V₂FeNiGe₂ (P-4m2) by r²SCAN => magnetization M 0.0 μ_B/atom
PtGeTe (P213) by r2SCAN+rVV10 => magnetization M 0.0 μ_B/atom
Hf₂PbC (R-3m) by r²SCAN => magnetization M 0.0 μ_B/atom
LaYSbTe (R3m) by r2SCAN+rVV10 => magnetization M 0.0 μ_B/atom
CsCr3S3 (Fmmm) by r²SCAN => magnetization M 0.0 μ_B/atom
Ni₂Cu₅Be (P4/mmm) by r²SCAN => magnetization M 0.0 μ_B/atom
Cu₂SiTe₃ (Pnma) by HSE => magnetization M 0.0 μ_B/atom
Ag₃Sn₂Ge₃As₆ (I-43m) by r²SCAN => magnetization M 0.0 μ_B/atom
YGeH (Cmcm) by vdW-DF-cx => magnetization M 0.0 μ_B/atom
NaY₂Hf₄C₂N₅ (R-3m) by GGA-PBEsol => magnetization M 0.0 μ_B/atom
Nb₂ZnAl₅ (P4/mmm) by r²SCAN => magnetization M 0.0 μ_B/atom
Ba₂Te (Pnma) by r²SCAN => magnetization M 0.0 μ_B/atom